Computed values

a mean-field microkinetic model on r2SCAN+rVV10//rev-vdW-DF2 (worse than guessing on published processes) gives thermal Ni(CH2CHCH2)Cp/H2O ALD of Ni on Ni(111) (doses: 10 Pa for 2 s then 100 Pa for 10 s, with 5 s purges) (remark: this model missed its lab check; the model has no sink for the precursor's carbon, so any that stays limits growth; no sign that the precursor is stable) an ALD window upper limit (scan range 50–400 °C) of 400 °C.

a mean-field microkinetic model on optB88-vdW//rev-vdW-DF2 (worse than guessing on published processes) predicts that thermal ALD of Ru on Ru(10-11) from Ru(2,3-dimethylbutadiene)(CO)3, followed by O3 (doses: 10 Pa for 2 s then 100 Pa for 10 s, with 5 s purges, dmbd: 2,3-dimethylbutadiene) (remark: this model missed its lab check; the precursor already loosens a ligand as it lands; the model has no sink for the precursor's carbon, so any that stays limits growth; no sign that the precursor is stable; saturation is unsure, as dense layers rebuild the surface) has an ALD window upper limit (scan range 50–400 °C) of 400 °C.

a mean-field microkinetic model on rev-vdW-DF2 (worse than guessing on published processes) gives thermally driven ALD of Cu on Cu(111) with copper 2,4-pentanedionate, Cu(C5H7O2)2, followed by N2H4 (doses: 10 Pa for 2 s then 100 Pa for 10 s, with 5 s purges, acac: acetylacetonate) (remark: this model missed its lab check; the precursor already loosens a ligand as it lands; the model has no sink for the precursor's carbon, so any that stays limits growth; no sign that the precursor is stable; the precursor may go on decomposing, so the real window may end far lower; the film may be impure; the window has gaps) an ALD window upper limit (scan range 50–400 °C) of 400 °C.